r2SCAN+rVV10 gives GaGeSe in P63mc an average in-plane m_e* of 0.13 m₀.
r²SCAN predicts that KTaWO6 in R3m has a D_calc of 6.93 g/cm³ and an energy of cohesion of 6.39 eV/atom.
r2SCAN+D4 predicts that NbWNO7 in Imm2, no. 44 has a magnetic moment of 0.00 μB per atom.
r²SCAN predicts that LiPS2 in Cc, no. 9 has a formation energy per atom of -0.72 eV/atom.
r²SCAN predicts that Lu2Si2O7 in Fd-3m, no. 227 has a magnetic moment of 0.00 μB per atom.
r²SCAN gives La2YBi3Te2 in I4/mmm, no. 139 (wavelength: 633, thickness: 10) a minimum plasma frequency over polarization directions of 1.29 eV, a reflectivity at 633 nm of 35 %, a −ε_1/ε_2 at 633 nm of 0.00, a CIE 1976 lightness (L*) of 72, a CIE a* of -10 and a CIELAB b* of 4.
r²SCAN gives Zn2(NH2)As in Cmcm, no. 63 a V/N of 13.8 Å³/atom.
r2SCAN+rVV10 predicts that NbOI2Cl in C2, no. 5 has a static k value of 10.3.